First-principles data

Calculations on a pair made of a chlorine-on-carbon substitution and a titanium-on-silicon substitution in 4H-SiC (4H, charge +1, S = 1, quasi-cubic C and Si sites, approx. Cs symmetry) with PBEsol on HSE06 geometries (remark: the ground state is unsure) yield a total spin population on the C atoms of 0.44 electrons, a total spin population on the Cl atoms of 0.06 electrons, a total spin population on the Si atoms of 0.90 electrons and a total spin population on the Ti atoms of 0.59 electrons. With DD-PBE0 on HSE06 geometries, we obtain for a substitutional cadmium impurity in cubic diamond (C) (q = 0, S = 1, approx. C3v) a total spin population on the C atoms of 1.78 electrons and a total spin population on the Cd atoms of 0.22 electrons. With HSE06, we obtain for a pair made of a carbon-on-oxygen substitution and a magnesium-on-hafnium substitution in monoclinic HfO₂ (q = -1, S = 1/2, 3-fold coordinated O site with a mean Hf–O distance of 2.08 Å, approximate C1 symmetry) (remark: this charge is never the stable one) a total spin population on the C atoms of 0.65 electrons, a total spin population on the Hf atoms of 0.10 electrons, a total spin population on the Mg atoms of 0.01 electrons and a total spin population on the O atoms of 0.24 electrons.